Crystal & Space group & Theory & Theoretical band gap [eV] \\
\hline
AlGa₂InP₄ & P4̄2m, No. 111 & DD-r2SCANH & 2.28 \\